Simulation summary

When the (001) surface of Fe2Pd5 in C2/c (3.5 Å film) is calculated with HISS, the density of states within about 0.2 eV of the Fermi level is 0.268 states/eV per atom and the spin polarisation near the Fermi level is 16.53 %.

We ran r²SCAN on the PtNi₂Cu₃ (0001) surface in R-3m (12.5 Å thick) and found that its density of states within about 0.2 eV of the Fermi level is 0.616 states/eV per atom and its largest spin moment on one atom is 0.759 μB.

We ran optPBE-vdW on a (101) film of PdAuAl4 (about 14 Å thick ({111} on the underlying cubic axes), with In for the outermost Al) and found that its density of states within about 0.2 eV of the Fermi level is 0.392 states/eV per atom.

We ran GGA-PBEsol on EuAl₂Ge₂ in P-3m1 and found that its density of states within about 0.2 eV of the Fermi level is 1.005 states/eV per atom, its spin polarisation near the Fermi level is 86.20 % and its largest spin moment on one atom is 6.731 μB.